r2SCAN gives InAl2N3 in Cc, #9 (at a temperature of 300 K) an intragranular κ_lat along the a axis (grain size 100 nm) of 17 W/m·K, a lattice contribution to the thermal conductivity along b within one grain of size 100 nm of 13 W/m·K and a grain-interior phonon thermal conductivity parallel to c at 100 nm grain size of 20 W/m·K.